Computed values

| Compound | Space group | Case | Theory | Remark | Result |
|---|---|---|---|---|---|
| Hf5Si3 | P63/mcm, no. 193 | (0001) facet | BEEF-vdW, on RPBE's structures | - | E_ads(H) from BEEF-vdW -1.38 eV |
| CuPt-type In0.5Ga0.5P | - | - | r²SCAN+rVV10 | - | shear modulus G 43 GPa; E 108 GPa |
| PKU-5 (Al4B6O15) | - | - | r²SCAN+rVV10 | - | shear modulus G 81 GPa; E 196 GPa |
| MgZn2S3 | Cmc21 | (100) surface | r²SCAN | on (100), next to S and Zn | dissociation barrier of adsorbed H2 (r2SCAN) 1.20 eV; r2SCAN activation energy for H2 dissociation from the gas phase 1.135 eV; E_ads(dissociated H2, adjacent fragments, r2SCAN) 0.89 eV; TS energy for H2 bond scission calculated with the r2SCAN meta-GGA 1.13 eV |
| InGa7Sb8 | F-43m | - | a search for surface states (r²SCAN+rVV10) | - | semilocal-DFT surface bandgap 0.26 eV |
| Pt2CuIn | P4/mmm, no. 123 | (1 1 0) facet | r²SCAN | - | surface energy σ 1.60 J/m² |
| ScGa7Se20 | Cm, no. 8 | (0 0 1) facet | r²SCAN+rVV10 | - | surface energy σ 0.23 J/m² |
| Ag2BeSnTe4 | I-4, no. 82 | gap: HSE06, wavelength: 589, thickness: 500 | r²SCAN with spin-orbit coupling, by independent particles and with the shift to HSE06's gap | - | spread in the absorption edge across light polarizations with SOC 0.04 eV; α at 589 nm with spin–orbit interaction 34.86 per μm; upper limit of solar power conversion efficiency (PCE) for a 500 nm film with SOC included 25.7 %; IPA optical dielectric constant including spin-orbit interaction 10.11 |
| Sc2TiO5 | Cmc21 | - | a search for hops corrected in HSE06 (with a learned potential, which alone relaxed some or all structures) | - | HSE06 diffusion barrier for interstitial copper along the most favourable path 0.781 eV |
| La3GaSi3 | Imm2, no. 44 | - | r²SCAN | - | elongation of the crystal's equilibrium form 1.17; flatness of the equilibrium crystal habit 1.21; area fraction of the dominant facet family in the Wulff shape 49 %; weighted surface energy γ̄ (Wulff shape) 0.86 J/m²; formation energy ΔE_f for a 5 nm crystallite -0.625 eV per atom; particle sphericity from the Wulff construction 0.89 |
| Pr3CdN | Pm-3m, no. 221 | - | HSE | 4f levels left out | theoretical electronic band gap 0.00 eV |
| NbS2 | P63/mmc, no. 194 | - | r²SCAN+rVV10 | - | energy per unit area required to peel a layer from the bulk 24.95 meV Å⁻² |